DFT results

r2SCAN+rVV10 run on CuNaS (space group Cmcm) finished: computed E_P at the smallest direct gap = 0.84 eV